{"compound": "ZnInIO6", "space_group": "P42nm, No. 102", "system": "(110) surface plane", "method": "r²SCAN+rVV10", "semilocal ionisation potential IP = E_vac − EV [eV]": 8.52, "semi-local DFT electron affinity (EA) [eV]": 7.24}
{"compound": "ZnInGaS4", "space_group": "I-4, No. 82", "method": "r²SCAN+rVV10", "mass per unit volume [g/cc]": 4.08, "energy of cohesion [eV/atom]": 3.66}
{"compound": "BaAuSi", "space_group": "P213, No. 198", "method": "DFT (r2SCAN)", "mass per unit volume [g/cc]": 7.57, "decomposition energy ΔEd (compound minus competing phases) [meV atom⁻¹]": 13, "energy of cohesion [eV/atom]": 4.07, "density of states at the Fermi energy [per eV per atom]": 0.34}
{"compound": "HfPd2", "space_group": "I4/mmm, No. 139", "method": "DFT (r2SCAN)", "volume per atom [Å³/atom]": 16.8}
{"compound": "TiN/HfO2 (2.9 nm)/SiO2 (0.4 nm) with 1 Al and 1 Y in the cap plane and 1 Pd and 1 Ru in the contact plane", "method": "Tsu-Esaki tunnelling with the PBEsol/HSE06 barrier and PBEsol band mass", "decimal logarithm of the gate-oxide leakage current density [A/cm²]": -7.50}
{"compound": "CAN-type SiGeO4 with 12 CF2 bridges", "method": "The DFT code (rVV10)", "bulk modulus B (isotropic strain) [GPa]": 35.1, "relative static permittivity εr(0)": 4.00, "volumetric mass density [g/cc]": 2.57}
{"compound": "SiH2Cl2 (100 °C)", "method": "PBE-D3", "oxide-surface transition-state energy [eV]": 0.39, "energy of reaction on the oxide [eV]": -0.26, "log10 of the oxide selectivity": -6.06}
{"compound": "Cs4Li3F7", "space_group": "P321, No. 150", "method": "DFT (r2SCAN)", "total magnetic moment per atom [μ_B/atom]": 0.00}